First-principles data

Within MACE-MPA-0 (machine-learned potential), HfZrO4 (space group P-4m2) (at 20 GPa) is found to have an atomic volume of 10.5 Å³ per atom.